Task: estimate the r²SCAN result for NaTlZrF6 [P-31c].
Answer: nearest neighbours (Zr–F) 2.02 Å, nearest neighbours (Na–F) 2.30 Å and nearest neighbours (Tl–F) 2.81 Å

Task: estimate the r²SCAN+rVV10 result for As1 Rb1 Se2 [C2/c].
Answer: nearest neighbours (As–Se) 2.30 Å and nearest neighbours (Rb–Se) 3.41 Å

Task: estimate the r²SCAN result for intermetallic BaCuZn [P-6m2].
Answer: nearest neighbours (Cu–Zn) 2.58 Å and nearest neighbours (Ba–Cu) 3.45 Å

Q: What does r²SCAN give for intermetallic Co<sub>2</sub>Pt<sub>3</sub>Cu [P4/mmm]?
A: The nearest neighbours (Co–Pt) is 2.62 Å and the nearest neighbours (Pt–Cu) is 2.66 Å.

Q: What does r²SCAN give for intermetallic PtCu<sub>2</sub>Au [Pmmm]?
A: The nearest neighbours (Pt–Cu) is 2.62 Å and the nearest neighbours (Cu–Au) is 2.69 Å.

Q: What does r²SCAN give for intermetallic YMg<sub>2</sub>Al<sub>2</sub> [I4/mmm]?
A: The nearest neighbours (Al–Al) is 2.47 Å, the nearest neighbours (Mg–Al) is 2.81 Å and the nearest neighbours (Y–Al) is 3.28 Å.

Task: estimate the r²SCAN result for La2Pt3SnGe4 [P-4m2].
Answer: nearest neighbours (Pt–Ge) 2.45 Å, nearest neighbours (Sn–Ge) 2.71 Å and nearest neighbours (La–Ge) 3.32 Å

Task: estimate the r²SCAN+rVV10 result for C<sub>8</sub>H<sub>24</sub>La<sub>2</sub>O<sub>20</sub>P<sub>4</sub> [P-1].
Answer: nearest neighbours (H–O) 0.96 Å, nearest neighbours (H–C) 1.08 Å, nearest neighbours (C–C) 1.39 Å, nearest neighbours (P–O) 1.52 Å and nearest neighbours (La–O) 2.45 Å

Q: What does r²SCAN+U give for the magnesium titanium oxide MgTi<sub>2</sub>O<sub>4</sub> [Imma]?
A: The nearest neighbours (Ti–O) is 1.95 Å and the nearest neighbours (Mg–O) is 2.08 Å.

Q: What does r²SCAN give for intermetallic La<sub>3</sub>CuGa<sub>3</sub> [C2/m]?
A: The nearest neighbours (Ga–Ga) is 2.56 Å, the nearest neighbours (Cu–Ga) is 2.60 Å and the nearest neighbours (La–Ga) is 3.13 Å.

Q: What does r²SCAN give for intermetallic V<sub>2</sub>Ru<sub>3</sub> [I4/mmm]?
A: The nearest neighbours (V–Ru) is 2.47 Å.

Q: What does r²SCAN give for intermetallic Ba<sub>2</sub>NiIrZn<sub>6</sub> [R-3m]?
A: The nearest neighbours (Ni–Zn) is 2.35 Å, the nearest neighbours (Ir–Zn) is 2.46 Å and the nearest neighbours (Ba–Zn) is 3.36 Å.